DFT results

| compound | method | remark | result |
|---|---|---|---|
| SnSe(010) [Cmcm]/hexagonal Na₃P(0001) | r²SCAN+rVV10 with HSE06 band edges | - | band offset VBM(SnSe) − VBM(Na₃P) 0.285 eV; band offset CBM(SnSe) − CBM(Na₃P) -0.383 eV |
| orthorhombic La₄O₄Se₃(110)/rhombohedral RbErS₂(10-11) | r²SCAN+rVV10 with HSE06 band edges | 4f levels left out | band offset VBM(La₄O₄Se₃) − VBM(RbErS₂) 0.467 eV; band offset CBM(La₄O₄Se₃) − CBM(RbErS₂) -0.467 eV |
| R-3 MgPSe3(0001) on Fm-3m Cs2TeBr6(111) | r²SCAN+rVV10 with HSE06 band edges | - | band offset VBM(MgPSe₃) − VBM(Cs₂TeBr₆) -0.422 eV; band offset CBM(MgPSe₃) − CBM(Cs₂TeBr₆) 0.143 eV |
| rhombohedral RbTbS₂(10-14)/SiO₂(100) [I-42d] | r²SCAN+rVV10 with HSE06 band edges | 4f levels left out | band offset VBM(RbTbS₂) − VBM(SiO₂) 2.56 eV; band offset CBM(RbTbS₂) − CBM(SiO₂) -2.15 eV |
| orthorhombic InI(111)/tetragonal BaTiO₃(110) | r²SCAN+rVV10 with HSE06 band edges | - | band offset VBM(InI) − VBM(BaTiO₃) 2.96 eV; band offset CBM(InI) − CBM(BaTiO₃) 1.09 eV |
| P212121 GeF2(011) on F-43m AgI(110) | r²SCAN+rVV10 with HSE06 band edges | - | band offset VBM(GeF₂) − VBM(AgI) -1.64 eV; band offset CBM(GeF₂) − CBM(AgI) 1.23 eV |
| rhombohedral Al₂O₃(01-12)/orthorhombic CdP₂(010), coincidence cell 2 | r²SCAN+rVV10 with HSE06 band edges | - | band offset VBM(Al₂O₃) − VBM(CdP₂) -3.79 eV; band offset CBM(Al₂O₃) − CBM(CdP₂) 2.28 eV |
| hexagonal WSe₂(0001)/tetragonal Bi₂O₂Se(112) | r²SCAN+rVV10 with HSE06 band edges | - | band offset VBM(WSe₂) − VBM(Bi₂O₂Se) 0.199 eV; band offset CBM(WSe₂) − CBM(Bi₂O₂Se) 0.666 eV |
| Cmce Bi2TeO6(110) on R-3m MgAl2Se4(0001) | r²SCAN+rVV10 with HSE06 band edges | - | band offset VBM(Bi₂TeO₆) − VBM(MgAl₂Se₄) -1.53 eV; band offset CBM(Bi₂TeO₆) − CBM(MgAl₂Se₄) -0.523 eV |
| rhombohedral NaErS₂(0001)/orthorhombic SrZnO₂(001) | r²SCAN+rVV10 with HSE06 band edges | 4f levels left out | band offset VBM(NaErS₂) − VBM(SrZnO₂) 2.35 eV; band offset CBM(NaErS₂) − CBM(SrZnO₂) 1.63 eV |
| tetragonal Mg₂NF(001)/tetragonal BaTiO₃(100) | r²SCAN+rVV10 with HSE06 band edges | - | band offset VBM(Mg₂NF) − VBM(BaTiO₃) 0.855 eV; band offset CBM(Mg₂NF) − CBM(BaTiO₃) 1.24 eV |
| 4H SiC(10-10)/orthorhombic AlGaN₂(110) [wurtzite (10-10)], coincidence cell 3 | r²SCAN+rVV10 with HSE06 band edges | - | band offset VBM(SiC) − VBM(AlGaN₂) 1.28 eV; band offset CBM(SiC) − CBM(AlGaN₂) 0.0310 eV |